Q: What does DFT-r2SCAN give for LiV3O6 (R3)?
A: The maximum local magnetic moment is 1.23 μB, the magnetization is 0.49 T and the lowest energy among non-FM spin configurations, referenced to FM is 36 meV per magnetic atom.

Task: estimate the r2SCAN+U result for FeIn$_{3}$Ti$_{2}$O$_{10}$ (P2$_{1}$).
Answer: maximum local magnetic moment 3.92 μB, magnetization 0.00 T and lowest energy among non-FM spin configurations, referenced to FM -9 meV per magnetic atom

Q: What does DFT-r2SCAN give for Mn$_{5}$Co$_{6}$Si (Immm)?
A: The maximum local magnetic moment is 3.08 μB, the magnetization is 1.81 T, the unsigned degree of spin polarisation at E$_{F}$ is 100 % and the lowest energy among non-FM spin configurations, referenced to FM is 60 meV per magnetic atom.

Q: What does DFT-r2SCAN give for CeBN (Cmcm) (remark: the magnetic order is undecided)?
A: The maximum local magnetic moment is 0.22 μB, the magnetization is 0.00 T, the unsigned degree of spin polarisation at E$_{F}$ is 0.00 % and the lowest energy among non-FM spin configurations, referenced to FM is 0.0 meV per magnetic atom.